rev-vdW-DF2 predicts that MoF6* + Al* → MoF5* + AlF* on Mo(321) predosed to 5.4 Al per nm² (1.11 nm² cell) (remark: this method missed its lab check on clean surfaces' barriers; the clean surface's value is doubtful; further bonds break past the saddle) has an E_TS(covered) − E_TS(clean), both relative to the gas phase of 0.70 eV.